First-principles data

- LiBa3RhO6 (lithium barium rhodium oxide) (space group #15): r2SCAN meta-GGA mean local plus induced spin moment per Rh atom 2 μB
- sodalite-type Na4Ga3Ge3O12(BH4): r2SCAN meta-GGA Vzz at the Na nucleus 0.134 ×10²¹ V/m², ηQ(Na) 0.00, modulus of the sodium nuclear quadrupole coupling e²Qq/h 0.337 MHz, highest ν_NQR(Na) 0.168 MHz, Vzz at the Ga nucleus -0.47 ×10²¹ V/m², ηQ(Ga) 0.00